Simulation summary

r2SCAN ΔSCF on HSE06 geometries gives a Zr atom (bonded to 6 O at 2.06 to 2.26 Å; 2.4 Å from the defect's centre; 4.7 Å into the amorphous ZrO2 from the interface) at an O vacancy (charge +2; 5.7 Å into the amorphous ZrO2 from the interface) in a stack of amorphous ZrO2 film on amorphous Al2O3 (remark: atoms' shifts narrowly missed their lab check; one small model of the interface; includes a wider rearrangement of the stack) a defect-induced shift in the Zr 3d binding energy of the same atom of 0.47 eV. DD-r2SCAN predicts that Mo on Ga's site in β-Ga2O3 (C2/m) (on the Ga site with 6 O neighbours at a mean 2.00 Å, net spin 0 μB at charge +3 and 1 μB at charge +2, in a metastable form at charge +3) (remark: the host also self-traps holes; such barriers missed their lab check, and real ones can be far lower) has a classical hole trapping barrier from configuration-coordinate potential energy curves, defect charge +2 before capture of 0.06 eV and a ΔE_b for h⁺ capture (Marcus), initial charge state +2 of 0.04 eV. HSE06 on r2SCAN geometries predicts that an O atom (bonded to 1 Ga and 2 Zn; 3.17 Å from the defect) at an O vacancy with one H 2.2 Å away (charge -1; as H on metal; the missing O was bonded to 1 In, 1 Ga and 1 Zn; the metals nearest to the vacant site are In at 1.6 Å, Ga at 1.7 Å, Zn at 2.5 Å, Zn at 2.7 Å and Ga at 3.7 Å) in InGaZnO4 in the amorphous phase (remark: such values missed their lab check; a learned potential made the glass; metals trap two of the electrons, and in HSE06 such forms are almost never as stable as charge +1) has an oxygen-17 quadrupolar coupling C_Q of 4.39 MHz. rev-vdW-DF2 gives the band of the antisymmetric Hf-Cl stretch of Cl bonded to Hf (mixed with the torsion of OH bonded to Si; one mode per cell) at the reacting site before the step O-HfCl3* + H2 → O-HfHCl2* + HCl (earlier: HfCl4 binds at O-H and loses Cl as HCl) on (101)-oriented alpha-cristobalite SiO2 with 4.9 Q3 Si-OH surface sites per nm² (1.6 nm² per periodic cell) (remark: not checked against measurements; less sure, as it couples to atoms that were held) an infrared intensity per cell for polarization perpendicular to the surface of 2.9 km/mol. RPBE//rev-vdW-DF2 gives Co(Me-amd)2 adsorbed on Si-terminated CoSi2(111) precovered with 8.1 H per nm² (1.49 nm² cell, Me-amd: N,N'-dimethylacetamidinate) (remark: the same calculation in rev-vdW-DF2 missed its lab check on clean surfaces; it may split as it lands; the layer has a lower arrangement that the search missed) an E_ad (negative = bound) of -1.78 eV. ωB97X-D3(BJ) gives the transition state of the gas-phase ligand exchange RuOF4 + TiCl4 → RuOClF3 + TiCl3F (singlet path) a r_Ti–F (forming bond) of 2.24 angstrom and a Mayer bond order of the incipient Ti···F bond of 0.22. r2SCAN+rVV10 gives SnCl4 adsorbed on bare monoclinic HfO2(-111) (coverage 0.76 per nm², intact) a closest bonding distance of adsorbate Cl to surface Hf of 2.75 angstrom, a closest bonding distance of adsorbate Sn to surface O of 1.95 angstrom and a largest adsorption-induced change in Sn-Cl bond length of 0.266 angstrom. TASK gives a C vacancy near the interface of SiO2 on the (11-20) face of 4H-SiC (0.8 Å into 4H-SiC from interface 2, site bonded to 1 O + 3 Si) (remark: one site in one model; one charge is only metastable; the defect moves or rebonds away from this site; includes a wider rearrangement of the stack; the same calculation in HSE06 missed its lab check) a position of the 0/-2 charge transition level relative to the valence-band maximum of 4H-SiC of 3.52 eV.